Simulation summary

r2SCAN predicts that the H-N pair (H_i–N_i) in 4H-silicon carbide (4H polytype, charge +1, Cs symmetry, local vibrational mode: the 4th highest of 5, a bend or wag of H across its bond to C) has a Δν_harm (¹²C→¹³C, one C at 1.09 Å from defect H) of -1.0 cm⁻¹.
r2SCAN gives C on O's site next to interstitial Cu in α-Al2O3 [R-3c] (charge -1, C1 symmetry, local vibrational mode: the highest of 2) (remark: its lab check passed, but had no case like this) a change in harmonic wavenumber when the defect's carbon-12 atom is replaced by carbon-13 of -33.1 cm⁻¹.
r2SCAN gives the Ga-O pair (Ga_In–O_i) in bixbyite indium oxide [Ia-3] (charge +2, C1 symmetry, local vibrational mode: the highest of 2) (remark: its lab check passed, but had no case like this) an isotopic shift in harmonic frequency when the defect's ¹⁶O is replaced by ¹⁸O of -26.6 cm⁻¹.
r2SCAN predicts that the F-H pair (F_i–H_i) in IGZO (InGaZnO4) [P2/m] (Ga and Zn ordered in rows, charge 0, C1 symmetry, local vibrational mode: the 4th highest of 6, mostly of atoms other than the defect's H and F) (remark: its lab check passed, but had no case like this) has a harmonic wavenumber shift Δν for ¹⁸O-for-¹⁶O substitution at one oxygen atom 2.31 Å from the defect's fluorine of -38.9 cm⁻¹.
r2SCAN gives Si on Hf's site next to Zr on Hf's site in monoclinic HfO2 [P21/c] (charge 0, C1 symmetry, local vibrational mode: the 2nd highest of 2, mainly a stretch of O-Si) (remark: its lab check passed, but had no case like this; the structure may be metastable in r2SCAN; may lie within the host's longitudinal optical band) a change in harmonic wavenumber when the defect's silicon-28 atom is replaced by silicon-30 of -6.9 cm⁻¹ and a harmonic wavenumber shift Δν for ¹⁸O-for-¹⁶O substitution at one oxygen atom 1.66 Å from the defect's silicon of -26.3 cm⁻¹.
r2SCAN gives the B-H pair (B_Ga–H_i) in hexagonal gallium nitride (charge +1, Cs symmetry, local vibrational mode: the 5th highest of 13) a ¹¹B→¹⁰B isotope shift of the harmonic frequency for the defect's B atom of 0.9 cm⁻¹ and a change in harmonic vibrational frequency upon ¹⁵N labeling of one ¹⁴N located 1.52 Å from the B of the defect of -9.8 cm⁻¹.
r2SCAN predicts that the Ge-N pair (Ge_Si–N_i) in diamond cubic silicon [Fd-3m] (charge +1, Cs symmetry, local vibrational mode: the highest of 2, mainly a stretch of Si-N) has a harmonic ¹⁴N → ¹⁵N isotope shift for the defect N atom of -21.0 cm⁻¹ and a change in harmonic wavenumber when one silicon-28 atom 1.70 Å from the defect's nitrogen is replaced by silicon-30 of -8.0 cm⁻¹.
r2SCAN predicts that the N-vacancy pair (N_O–V_La) in rhombohedral perovskite lanthanum aluminate (charge +2, C1 symmetry, local vibrational mode: the 3rd highest of 3 found about its light atoms) (remark: its lab check passed, but had no case like this; the structure may be metastable in r2SCAN; further local modes may be missing) has a harmonic ¹⁴N → ¹⁵N isotope shift for the defect N atom of -3.9 cm⁻¹.
r2SCAN gives the H-H pair (H_i–H_i) in 2H-tungsten disulfide (2H polytype, at the measured lattice, charge 0, C2h symmetry, local vibrational mode: the 2nd highest of 5, mainly a rattling of the whole H2 molecule) a deuterium isotope shift of the vibrational frequency in the harmonic approximation (both defect H atoms replaced by D) of -192.3 cm⁻¹ and a harmonic frequency ratio r = ω(H,H)/ω(D,D) for the doubly deuterated defect of 1.359.
r2SCAN predicts that the C-C pair (C_Si–C_Si) in beta-silicon nitride (charge +1, Cs symmetry, local vibrational mode: the 4th highest of 5, mainly a stretch of N-C, in a phonon gap) (remark: its lab check passed, but had no case like this; may lie within the host's longitudinal optical band) has a Δω_harm (¹²C→¹³C at both defect C atoms) of -8.7 cm⁻¹ and a change in harmonic vibrational frequency upon ¹⁵N labeling of one ¹⁴N located 1.54 Å from the C of the defect of -7.6 cm⁻¹.
r2SCAN gives the S-H pair (S_O–H_i) in low quartz (silica) (charge +1, C1 symmetry, local vibrational mode: the highest of 2, mainly a stretch of S-H) (remark: rough, as the stretch pulls hard on its neighbours) a harmonic frequency shift on replacing the defect's hydrogen with deuterium of -681.3 cm⁻¹, a ν(H)/ν(D) (harmonic, H → D at the defect) of 1.390 and a harmonic frequency shift Δω for ³⁴S substituting for one ³²S at a distance of 1.36 Å from the defect's hydrogen of -2.2 cm⁻¹.
r2SCAN gives N at the S position (N_S) in 2H-molybdenum disulfide [P63/mmc] (2H polytype, at the measured lattice, charge 0, C3v symmetry, local vibrational mode: the 2nd highest of 3, 2-fold degenerate) a harmonic ¹⁴N → ¹⁵N isotope shift for the defect N atom of -17.4 cm⁻¹.